At the LAK ΔSCF on r2SCAN geometries level, the nearest metal to an H on metal at an O vacancy holding one H (charge +1) in a-InGaZnO (In:Ga:Zn = 1:3:2) (remark: not checked against measurements; a learned potential made the glass) shows a Zn 2p ΔBE spread (1σ over the 4 selected sites that are Zn) of 0.16 eV.
According to r2SCAN+rVV10, the band of the C-H stretch of CH bonded to two C and Rh (the lower in wavenumber of 2 such; one mode per cell) at the reacting site before the step C5H5* + H* → CpH (earlier: CpH dissociates at a bond to H) on clean (111) surface of rhodium (slab model with a cell area of 1.0 nm²) (remark: such values missed their lab check in r2SCAN+rVV10) has a harmonic frequency ω of 3111 cm⁻¹, an anharmonic frequency (Morse estimate) of 2981 cm⁻¹ and a harmonic freq. (deuterated, H → D) of 2294 cm⁻¹.
According to r²SCAN, an In atom (bonded to 6 O; to 5 O without the defect; 2.65 Å from the defect) at interstitial H (charge -1; as a hydroxyl; nearest metals In at 2.5 Å, Ga at 2.6 Å, In at 2.6 Å, In at 2.7 Å and In at 3.3 Å) in amorphous InGaO_x (In/Ga = 2/1) (remark: not checked against measurements; a learned potential made the glass; metals trap two of the electrons, and in HSE06 such forms are almost never as stable as charge +1; without the cell's charged background, about 0.2 eV higher per unit of positive charge; with the core hole its sign may differ) has an In 1s binding energy shift without final-state effects, relative to the In average in the defect-free film of -0.17 eV and a ΔE_B(In 1s, initial state) with respect to the same site in the defect-free cell of -0.33 eV.
At the r2SCAN+rVV10 level, the reaction O-Al(OiPr)2* + H2O → O-Al(OH)(OiPr)* + iPrOH (co-reactant's ligand exchange; following O-H* + Al(OiPr)3 → O-Al(OiPr)2* + iPrOH; the grafted Al is bonded to one O and one OH of the surface) on α-cristobalite SiO2(101) surface with 4.9 single silanol groups/nm² (computational cell spanning 1.63 nm^2) shows a lower limit of the transition-state imaginary vibrational frequency of 612 cm⁻¹.
According to r2SCAN ΔSCF on r2SCAN+rVV10 geometries, a surface Si atom (bonded to Si and 2 Ge, and to N of the adsorbate; 0.4 Å below the adsorbate-free surface's top heavy atom) beside intact adsorbed SiMe2(NMe2)2 on p(2×2) asymmetric-dimer phase of clean Si0.5Ge0.5(100) (adsorbate coverage of 0.82 per nm²) (remark: its lab check passed, but had no case like this; one random arrangement of the alloy; at best metastable, as a reacted form is lower) has an E_B(Si 2p3/2) (adsorbate-free surface E_vac = 0, calibrated to one experimental line) of 104.88 eV, a Si 2p3/2 CLS relative to the substrate component of 0.68 eV, an initial-state contribution to the Si 2p3/2 core-level shift relative to the substrate peak of 0.58 eV and a Si 2p3/2 final-state shift vs. the substrate line of 0.10 eV.
At the rev-vdW-DF2 level, dissociation of adsorbed H2 into 2 adsorbed H atoms on Ir(211) at an O precoverage of 9.1 nm⁻² (periodic surface cell of 1.09 square nanometres) (remark: the layer has a lower arrangement that the search missed; the search may have missed a lower arrangement of the layer; the saddle is mainly another motion than the bond's breaking) shows a breaking H–H bond length in the transition state of 0.77 Å, an absolute value of the transition-state imaginary frequency, frozen slab of 187 cm⁻¹, a transition-state net Bader charge of the adsorbate of 0.04 e and a zero-point energy contribution to the forward activation barrier of 0.00 eV.
At the HISS level, Ir on Si's site in 3C-SiC (space group F-43m) (net spin 0 μB at charge +1 and 1 μB at charge 0) (remark: the carrier changes its orbital on the way; from an extrapolated curve; such barriers missed their lab check, and real ones can be far lower) shows a classical electron capture barrier at charge +1 from the configuration coordinate diagram of 0.06 eV.
According to RPBE + defect scattering theory, a N_i-V_Al pair in Al6Re (space group Cmcm) (vacancy on the 8g Al site, in a hole beside the vacant site) (remark: not checked against measurements; only the initial slope, as a whole at.% may add far less; may not be converged with the cell's size) has a Tr(Δρ_0)/(3c) (c → 0) of 89.1 μΩ cm per at.%.